Calculated properties

- ZnNiO2 [Pmmm]: CAM-B3LYP largest spin moment on one atom 1.669 μB
- Mg2HfZrRh2Ga2 [Fmm2, no. 42]: PET-MAD-S 1.6 (machine-learned potential) transverse speed of sound in a polycrystal 2.378 km/s, elastic Debye temperature 305.5 K
- C4H20B4F2N2O6 [P-1, no. 2], at 3 GPa: HSE06+D3(BJ) (remark: doubtful) hole mass (harmonic mean over directions) 6.062 m_e
- Pt4Ag3Sn [I4/mmm, no. 139], -2.4% biaxial strain in the (110) plane: r2SCAN energy relative to the unstrained cell 13.92 meV/atom, mean in-plane stress, positive in tension -5.506 GPa
- copper germanium telluride [Cm, no. 8]: r2SCAN formation energy -0.07 eV/atom [experimental value: Cu2GeTe3 (phase not stated): formation enthalpy -92 kJ/mol (298 K, EMF)]
- LuInPbCl6 [P312]: SCAN (remark: doubtful: it includes the strain energy of another functional's geometry) formation energy -1.79 eV/atom
- In2Al3AsP4 [R3m]: HSE06 theoretical smallest direct gap 1.895 eV, hole mass (harmonic mean over directions) 0.288 m_e
- YPdAu4 [F-43m, no. 216]: HISS volume 19.1 Å³/atom